RPBE on rescaled r²SCAN geometries run on cubic cobalt disilicide (No. 225), cleavage along a (111) plane doped with Si at Co sites, fluorite (C1) lattice, Si areal density 2.05 nm⁻², i.e. 1 Si per 4 in-plane primitive cells, charge-neutral supercell, cut between planes spaced 1.53 Å, both fracture surfaces Si-terminated (remark: not checked against measurements) finished: rigid ΔW_sep per Si atom (doped minus pure crystal) = -0.60 eV, maximum traction under rigid separation (estimated at the r2SCAN peak-traction opening) = 24.8 GPa, peak traction change Δσ_max/σ_max,0 relative to the pure crystal (estimated at the r²SCAN peak opening) = -1.6 %
DFT-r2SCAN run on tetragonal molybdenum disilicide (No. 139), cleavage along a (001) plane doped with Si at Mo sites, C11b structure, Si coverage 2.44 nm⁻² (1 per 4 primitive cells of the plane), charge-neutral cell, cleaved across a 1.33 Å interplanar gap, Si-terminated on both faces (remark: not checked against measurements) finished: rigid ΔW_sep per Si atom (doped minus pure crystal) = -2.49 eV, ideal cleavage strength (rigid separation) = 28.7 GPa, relative change in cohesive strength (peak traction) vs. the pure crystal = -18.9 %